Simulation summary

PBEsol on r2SCAN+rVV10 geometries gives a shorted capacitor of polar (Pca21) Hf0.5Zr0.5O2 (111) between Ru(0001) electrodes (6 cation planes thick, ordered alloy, hcp Ru strained to fit the film, abrupt single-domain model, polarization counted from cubic fluorite, with W in place of all the outermost cations and 1 O added for each outermost cation at its top interface, polarized toward the top interface) (remark: not checked against measurements; the film became distorted at an interface) a change in electron barrier height at the top interface relative to the stoichiometric interface of -0.54 eV.

r2SCAN+rVV10 gives a polar Pca2_1 Hf₀.₅Zr₀.₅O₂(001) slab between the Ti faces of two TiN(111) electrodes shorted together (8 cation planes thick, ordered alloy, rock-salt TiN strained to fit the film, abrupt single-domain model, polarization counted from cubic fluorite, with 1/6 O removed for each outermost cation at its top interface, polarized toward the top interface) (remark: not checked against measurements; a band edge is near the Fermi level in r2SCAN+rVV10, so carriers may spill into the film; the reference film became distorted at an interface) a change in electron barrier height at the top interface relative to the stoichiometric interface of -0.23 eV.